Calculated properties

formula; system; theory; remark; cell parameter a [angstrom]; unit-cell edge b [angstrom]; lattice constant c [angstrom]
charge-compensated Y/Ge co-doped polar orthorhombic ZrO2 (Pca2_1) with Y on 12.5% and Ge on 6.25% of cation sites and vacancies on 3.12% of O sites; no applied stress, one SQS realization with cell contents Zr26Y4Ge2O62; r2SCAN+rVV10; "not checked against measurements; the polar phase is strongly distorted"; 5.256; 5.102; 5.126